Calculated properties

unsupported (111) nanosheet comprising 5 cationic layers of orthorhombic Pca21-ZrO2, polar axis [001], H2O-covered surfaces (1 H2O/46 Å² each)
functional: r2SCAN+rVV10
remark: not checked against measurements; includes the effect of the field from its faces' net charge; it may have no barrier to the lower form; only metastable
surface excess energy per unit area relative to the parent crystal and gaseous H2O at 0 K, averaged over both sides: 1.004 J/m2
excess energy over the bulk monoclinic (P21/c) polymorph and free H2O molecules at 0 K: 321.6 meV per cation
E_rel with respect to the lowest minimum located for this film: 11 meV per cation

unsupported (011) nanosheet comprising 8 cationic layers of orthorhombic Pca21-Hf0.5Zr0.5O2, polar axis: c, cation order: alternating Hf/Zr planes, cell: 1×2 (75 Å²), adsorbates per cell: 1 OH⁻ (positive face) and 1 H⁺ (negative face)
functional: one-shot HSE06 on r2SCAN+rVV10 orbitals and geometries
remark: not checked against measurements; includes the effect of the field from its faces' net charge
surface excess energy per unit area relative to the parent crystal and gaseous H2O at 0 K, averaged over both sides: 1.313 J/m2
excess energy over the bulk monoclinic (P21/c) polymorph and free H2O molecules at 0 K: 450.1 meV per cation

unsupported (101) nanosheet comprising 8 cationic layers of orthorhombic Pca21-HfO2, polar axis [001], H2O-covered surfaces (5 H2O/36 Å² each)
functional: one-shot HSE06 on r2SCAN+rVV10 orbitals and geometries
remark: not checked against measurements; includes the effect of the field from its faces' net charge; it may have no barrier to the lower form; only metastable
surface excess energy per unit area relative to the parent crystal and gaseous H2O at 0 K, averaged over both sides: -0.380 J/m2
excess energy over the bulk monoclinic (P21/c) polymorph and free H2O molecules at 0 K: -36.2 meV per cation